Computed values

RPBE//r²SCAN+rVV10 gives the reaction N-H* + VCl4 → N-VCl3* + HCl (first ligand exchange) on β-phase Si3N4(0001) with surface group densities of 6.0 nm⁻² (NH2) and 6.0 nm⁻² (NH) (surface cell area 1.50 nm²) (remark: r2SCAN+rVV10 missed its lab check on barriers; a lower path may exist; other bonds change too) a barrier for the back reaction of the adsorbed products of 1.23 eV.
B3LYP-D4/C-PCM gives the HCl-mediated splitting of the Ge–O bond in the GeF3-OSi(OH)3 cluster model of germanium silicate in aqueous media (associative reaction path, 1 M etchant as a preformed complex, 3 added explicit waters) (remark: this method missed its lab check) a ΔG at 25 °C from the lower to the upper of the two points defining the ωB97M-V barrier of 23.1 kJ mol⁻¹.
harmonic transition-state theory on r²SCAN+rVV10//rev-vdW-DF2 gives the reaction Co(iPr-amd)2* → Co(iPr-amd)* + iPr-amd* on Si-terminated CoSi2(111) precovered with 5.4 Cl per nm² (1.49 nm² cell, iPr-amd: N,N'-diisopropylacetamidinate) (remark: the same calculation in rev-vdW-DF2 missed its lab check on clean surfaces' barriers; a lower path may have been missed; may be too fast, as any rise to the separated fragments isn't counted; may be bound too weakly, as this method favours another spin) a log10 of the reactive sticking probability at 300 °C, assuming no blocking by the layer of -17.3.
RPBE gives diffusion of the interstitial Cu along the Σ9 (221)[1-10] symmetric tilt grain boundary in rock-salt TiN (remark: not checked against measurements; a path might leave an antisite behind) a migration energy along [11-4] of 4.14 eV, a lowest-direction migration energy relative to bulk of 0.28 eV and a migration barrier in the easiest direction minus the bulk's, plus the segregation energy of -5.73 eV.
r²SCAN gives a Zn atom (bonded to 4 O; 2.87 Å from the defect) at interstitial H (charge -1; as H on metal; nearest metals In at 1.8 Å, Zn at 1.8 Å, Zn at 2.8 Å, Zn at 2.9 Å and Zn at 3.0 Å) in amorphous In-Zn-O with In:Zn = 1:5 (remark: such values missed their lab check; a learned potential made the glass; usually not the lowest form at this charge; the sign means little, as η is near 1) a ⁶⁷Zn quadrupole coupling constant (C_Q) of 15.7 MHz and a η (EFG) of 0.98.
rev-vdW-DF2 gives SiH2I2 on the bare platinum (111) surface (coverage 0.94 per nm², reacted: split into SiH (on Pt), H (on Pt) and 2 × I (on Pt), 1 Si-H and 2 I-Si bonds opened) (remark: the same calculation in r2SCAN+rVV10 missed its lab check) an energy change on reactive adsorption of the gas-phase molecule (negative if exothermic) of -4.44 eV.
r²SCAN-D4/SMD//B3LYP-D4 gives the aqueous cleavage of the B-O bond of B(OH)F-OSi(OH)3 (a cluster model of borosilicate glass) by HO2⁻ (keeping its O-O bond) (microsolvated by 3 extra waters, 1 mol/L etchant, associative route) (remark: this method missed its lab check) a Gibbs free energy barrier at 25 °C (largest rise from the reactants or any preceding minimum) of 77.8 kJ mol⁻¹ and a log10 of the per-bond transition state theory rate in s⁻¹ at 25 °C in 1 M etchant of -0.8.
HSE06 predicts that a complex of a Ge dopant on a Zr site and a Ga dopant on a Zr site (Ge_Zr–Ga_Zr) in monoclinic ZrO2 (lowest-energy structure taken separately for each charge) (remark: its two charges lie on unlike sites or axes; not checked against measurements) has a defect level E(-1/-3) − E_v, hydrostatic strain with ΔV/V₀ = -1.5% of 4.104 eV, a defect level E(-1/-3) − E_v, hydrostatic strain with ΔV/V₀ = +1.5% of 3.883 eV, an ε(-1/-3) − E_VBM at -2% biaxial (001) strain of 4.395 eV, an ε(-1/-3) − E_VBM at +2% biaxial (001) strain of 3.677 eV, a CTL (-1/-3) referenced to the valence band edge at -1% strain, uniaxial loading along [100] of 4.057 eV and a CTL (-1/-3) referenced to the valence band edge at +1% strain, uniaxial loading along [100] of 3.908 eV.
ωB97X-D3(BJ) predicts that the TS for the homogeneous vapor-phase exchange of ligands that converts RuHCl(CO)3 and SiH4 into RuH2(CO)3 and SiH3Cl (on the singlet surface) has a length of the developing silicon–chlorine bond of 2.29 Å and a Si–Cl Mayer bond order (forming bond) of 0.70.
r²SCAN predicts that B trapped at a vacancy of C in Mo2C (Pbcn) (remark: not checked against measurements) has a log10 of the vacancy-to-host-atom ratio at which half of the boron is trapped at 100 °C of -24.0, a log10 of the vacancy-to-host-atom ratio at which half of the boron is trapped at 400 °C of -13.5 and a log10 of the vacancy-to-host-atom ratio at which half of the boron is trapped at 800 °C of -8.6.
HSE06 on r²SCAN geometries predicts that an O atom (bonded to 2 Ga and 1 Zn; 3.68 Å from the defect) at interstitial H (charge +1; as a hydroxyl; nearest metals Ga at 2.4 Å, In at 2.7 Å, Ga at 3.0 Å, Zn at 3.1 Å and Ga at 3.4 Å) in a-In–Ga–Zn–O with cation ratio In:Ga:Zn = 1:4:1 (remark: such values missed their lab check; a learned potential made the glass) has an oxygen-17 quadrupolar coupling C_Q of 5.52 MHz.
r²SCAN gives an O atom (bonded to 2 In and 1 Zn at 1.86 to 2.09 Å) in amorphous In-Zn oxide (In:Zn = 2:1) (defect-free, quenched sample 7) (remark: such values missed their lab check; a learned potential made the glass) an oxygen-17 quadrupolar coupling C_Q of 4.71 MHz and a η (EFG) of 0.20.
DD-RSH-CAM gives interstitial Ti (Ti_i) in ceria (CeO2) (No. 225) (remark: a lower state may be missing; a further charge may be stable; this method missed its lab check) a highest thermodynamically stable charge state of 4 e and a lowest stable defect charge state of 0.00 e.
PBEsol at r²SCAN's lattice gives interstitial C (C_i) in zinc-blende SiC (3C polytype, charge 0, D2d symmetry, local vibrational mode: the highest of 2, mainly a stretch of C-C) (remark: the ground state's spin is unsure) a harmonic frequency of 1412 cm⁻¹.
LAK on r²SCAN geometries predicts that P-4m2 GaAlAs2 with 6.8×10²⁰ C atoms/cm³ occupying 6.25% of the Al positions (ordered alloy, neutral dopants in a periodic supercell, undoped r2SCAN lattice parameters, without SOC) (remark: not checked against measurements) has a calculated intrinsic band gap of the host material of 1.811 eV.
HSE06 on r²SCAN+rVV10 geometries predicts that a freestanding (010)-oriented Hf0.5Zr0.5O2 thin film 4 cation layers thick, cut from the ferroelectric orthorhombic Pca2_1 phase (polarized along c, alternating planes of hafnium and zirconium, 2 oxygen per 27 Å² of each face exchanged for 2 fluorine apiece) (remark: not checked against measurements; the bare film is only metastable; it may have no barrier to the lower form; only metastable) has an oxygen-to-fluorine substitution energy of the bare film per O replaced by 2 F (reactant HF, byproduct H2O, negative if favorable) of -2.296 eV and an ionisation energy change ΔIE from the bare film (bulk band-edge reference, two-face average) of 1.22 eV.
rev-vdW-DF2 predicts that H atom transfer from adsorbed CH2C(O)CHCCH to the Al-terminated NiAl(100) surface, leaving CH2C(O)CHCC* has a stretched C-H bond length in the TS geometry (bond breaking) of 1.76 Å, an imaginary frequency of the transition state (magnitude, rigid slab) of 708 cm⁻¹, a net QTAIM charge on the adsorbate in the transition state of -3.25 e and a zero-point energy correction to the forward activation energy of -0.13 eV.
optB88-vdW//rev-vdW-DF2 gives the reaction MoCp(NO)* → Mo(Cp)* + NO* on Mo(111) (remark: this method puts whole depositions too far uphill) a ΔE_rxn (species adsorbed separately) of -0.70 eV.
r²SCAN+rVV10 gives a C atom (in C2H3O2; bonded to 3 H and C) of the adsorbed product of the step OH* + AcOH → OAc* + H2O on hydroxylated hexagonal La2O3(0001) with a surface OH concentration of 10.0 × 10¹⁴ cm⁻² (areal coverage of 0.83 per square nanometer) (remark: one of several forms of this termination; the surface is metastable, as it has a lower form; the product may have lower forms) an interatomic distance between bonded C and H atoms of 1.09 Å, a C–C bond length of 1.51 Å and a vertical position with respect to the top non-H surface atom prior to adsorption of 2.4 Å.
ωB97M-V/SMD//B3LYP-D4 predicts that the aqueous cleavage of the Si-O bond of Si(OH)3-OB(OH)2 (a cluster model of borosilicate glass) by OH⁻ with N(CH3)4⁺ (associative reaction path, 1 M etchant as a preformed complex, 3 added explicit waters) (remark: this method missed its lab check) has a Gibbs energy change ΔG for forming the prereaction complex from the separated reactants at 25 °C of -30.3 kJ mol⁻¹, a Gibbs activation energy ΔG‡ of TS1 measured from the separate reactants (2 H transfers with formation of the Si-O bond, 25 °C) of 25.3 kJ mol⁻¹, a free energy ΔG of the reaction intermediate referenced to infinitely separated reactants (adduct, 25 °C) of -11.0 kJ mol⁻¹, a Gibbs energy at 25 °C of the second transition state, where the silicon–oxygen bond breaks, referenced to infinitely separated reactants of 6.5 kJ mol⁻¹ and a Gibbs free energy change from the separated reactants to the product complex at 25 °C of -34.3 kJ mol⁻¹.
r²SCAN+rVV10 predicts that a free-standing β-Ga2O3 (-201) slab (C2/m phase) with 4 cation layers (hkl relative to a 12.2 Å × 3.0 Å × 5.8 Å cell, unpassivated) (remark: not checked against measurements) has a surface stress f along the 3.04 Å cell axis (f > 0 for tension) of -2.81 N/m, a τ_⊥ (surface stress normal to the 3.04 Å cell edge, tension positive) of -2.34 N/m and a magnitude of the shear component of the surface stress along the 3.04 Å axis of 0.01 N/m.
RPBE predicts that H2O2 adsorbed on bare Ta(110) (coverage 0.81 per nm², reacted: split into 2 × OH (on Ta), 1 O-O bond opened) has a min. d(O–Ta), adsorbate O to surface Ta of 2.23 Å.
LAK on r²SCAN geometries predicts that an H atom (neighbours Ga at 1.68 Å (which has 3 O), Zn at 1.73 Å (3 O); nearest O at 2.62 and 2.77 Å) at an O vacancy with one H 4.0 Å away (charge -1; as H on metal; the missing O was bonded to 1 Ga and 2 Zn; the metals nearest to the vacant site are Zn at 1.4 Å, Zn at 1.7 Å, Ga at 2.1 Å, Ga at 3.1 Å and Zn at 3.2 Å) in amorphous Ga-Zn-O with Ga:Zn = 1:2 (remark: such values missed their lab check, which had only other elements; a learned potential made the glass; metals trap two of the electrons, and in HSE06 such forms are almost never as stable as charge +1) has a C_Q (e²qQ/h) of ²H of 0.075 MHz and a η (EFG) of 0.24.
r²SCAN+rVV10 predicts that a neutral Sn atom on Si's site in otherwise bare Si(001)-2×1 surface with a full top layer of As atoms (surface cell area 2.36 nm²) has a ⟨d(Sn–host)⟩ for Sn in atomic layer 2 of 2.61 Å, a mean Sn–host bond length in the third atomic layer (between the dimer rows) of 2.57 Å, a mean Sn–host bond distance at a fourth-layer site between the dimer rows of 2.56 Å, an average Sn bond length to host neighbours, layer 4 (under a dimer row) of 2.50 Å, a mean distance from tin in the sixth atomic layer to its bonded host neighbours of 2.53 Å and a mean Sn–host bond length at a layer-9 site of 2.53 Å.
HSE06 gives nitrogen vacancy (V_N) in the vicinity of the Si3N4/GaN(1-100) interface (interface 2, depth 1.3 Å into a-Si3N4, 3 silicon neighbors) (remark: one site in one model; not converged with the cell's size; this method missed its lab check) an effective U for charge state 0 of -0.64 eV.
LAK on r²SCAN geometries gives GaAs (F-43m) with Ti on 3.12% of the Ga sites (6.9×10²⁰ cm⁻³) (periodic array of neutral dopants, at the undoped r2SCAN lattice, site symmetry -42m, no spin-orbit coupling) (remark: not checked against measurements; another form is close in energy, and other methods may prefer it) a supercell magnetic moment per dopant atom of 1 μ_B, a spin magnetic moment at the Ti site of 0.84 μ_B and a moment carried by the atoms neighbouring titanium of -0.08 μ_B.
HSE06 predicts that Al on Ge's site next to a vacancy of Ge in diamond-cubic Ge (Fd-3m) (in its lowest form at each charge) has an algebraically smallest eigenvalue of P_ij, the elastic dipole tensor, in the -2 charge state with E_F at the valence-band edge (positive if the crystal expands) of -24.7 eV, an intermediate principal component of the defect elastic dipole in charge state -2, Fermi energy at the valence-band maximum, positive for a defect that expands the host of -8.6 eV and an elastic dipole tensor, max. principal value (q = -2, E_F at VBM, > 0 for expansion) of -3.3 eV.
HSE06 gives a complex of the Al vacancy and a Ga dopant on an Al site (V_Al–Ga_Al) in AlN (charge -2, spin 1/2, about Cs symmetry, nucleus: N with 3 Al at 1.79 to 1.80 Å, 3.48 Å from the atom with the most spin, mean of 2 alike) a l = 1 component of the spin population in the atom's PAW sphere of 0.019 electrons.
rev-vdW-DF2 gives C adatom on Si/Ti-terminated Ti5Si3(0001) (remark: this method missed its lab check; the program warned about an electronic state; an adsorbed atom has sunk below the surface) an E_f (vs. CH4(g), H2(g)) of -1.43 eV.
RPBE//r²SCAN+rVV10 gives the reaction YCl3(PMe3)* + PMe3(g) → YCl3(PMe3)2* at a top Y atom (originally bonded to 5 O) on bare (111) facet of bixbyite-structured Y2O3 (surface unit cell of 1.94 nm²) (remark: not checked against measurements; a state may be metastable) a reaction energy of the ligand uptake step of 0.52 eV.
rev-vdW-DF2 predicts that Ti(CH3CH(CH3)O)3 adsorbed on Si/Ti-terminated C54-TiSi2(131) (axes a < b < c) has a minimum bond length from adsorbed-species titanium to surface silicon of 2.61 Å, a shortest titanium-titanium bond from adsorbate to surface of 3.02 Å, a minimum bond length from adsorbed-species oxygen to surface titanium of 2.00 Å, a carbon–carbon bond length in the adsorbate of 1.52 Å, a max. Ti-O bond length (adsorbate) of 1.98 Å and a max. C-O bond length (adsorbate) of 1.46 Å.
PBE0-D3(BJ)/SMD//B3LYP-D4 gives the aqueous cleavage of the Si-Si bond of SiH(OH)-SiH2 in the ring SiH(OH)(SiH2)5 (a cluster model of amorphous silicon) by OH⁻ (microsolvated by 3 extra waters, 1 mol/L etchant, associative route) (remark: this method missed its lab check) a Gibbs free energy change from the separated reactants to the product complex at 25 °C of -80.9 kJ mol⁻¹.